Q: What does DFT (LDA) give for GeC3O8 [C2]?
A: The calculated lowest direct band-gap energy E_dir is 4.259 eV.

Task: estimate the DFT-PBEsol result for monoclinic GaAlO3 (+2.25% shear strain between [001] and [010]).
Answer: CBM effective mass 0.32 m_e

Task: estimate the AM05 result for Ag2Cu3 [R-3m] (remark: doubtful: it includes the strain energy of another functional's geometry).
Answer: enthalpy of formation 0.11 eV per atom

Q: What does DFT-PBEsol give for Zr3Cu2Zn [Fd-3m]?
A: The calculated band gap Eg is 0.00 eV.

Task: estimate the DFT-PBEsol result for GaAlAsSb [Pmm2] (remark: doubtful: the gap is so narrow that the bands may be crossed or inverted).
Answer: calculated band gap Eg 0.11 eV

Task: estimate the DFT-PBE result for LuAgZnP2 [P3m1].
Answer: calculated band gap Eg 0.39 eV

Task: estimate the SevenNet-0 (machine-learned potential) result for VPd3Ni2SiGe2 [Pm] (+1.2% biaxial strain in the (001) plane).
Answer: strain-induced change in total energy 1.782 meV/atom and average in-plane stress (tensile positive) 1.688 GPa

Q: What does DFT-PBE give for zinc tin trioxide [P2/c] (-2% biaxial strain in the (001) plane) (remark: without LO-TO splitting)?
A: The highest-frequency Γ mode without LO–TO splitting is 672 cm⁻¹.